Calculated properties

Rh2IrZnAl2 (P4/mmm) by r²SCAN -> density 10.80 g/cm³, energy above competing phases -13 meV/atom, cohesive energy 5.39 eV/atom, states at Fermi level 0.20 per eV per atom
Y2HgGe2 (P4/mbm) by r²SCAN -> density 7.76 g/cm³, energy above competing phases 8 meV/atom, cohesive energy 4.07 eV/atom, states at Fermi level 0.36 per eV per atom
Ca$_{2}$MgAl$_{3}$ (R$\bar{3}$m, #166) by PBEsol -> density 2.31 g/cm³, states at Fermi level 0.53 per eV per atom
NaInO$_{2}$ (P6$_{3}$/mmc, #194) by r²SCAN -> density 5.63 g/cm³, energy above competing phases 24 meV/atom, cohesive energy 4.15 eV/atom
AcTeSe (Immm, #71) by r²SCAN+rVV10 -> density 7.03 g/cm³, energy above competing phases 39 meV/atom, cohesive energy 4.88 eV/atom, states at Fermi level 0.19 per eV per atom
Li2TlSb (Fm-3m) by r²SCAN -> density 6.45 g/cm³, energy above competing phases 38 meV/atom, cohesive energy 2.42 eV/atom
VRuB$_{3}$ (Cmcm, #63) by r²SCAN -> density 7.13 g/cm³, energy above competing phases 57 meV/atom, cohesive energy 6.46 eV/atom, states at Fermi level 0.47 per eV per atom
CdCo$_{2}$O$_{4}$ (Fd$\bar{3}$m, #227) by r²SCAN+U -> density 6.71 g/cm³, energy above competing phases 0 meV/atom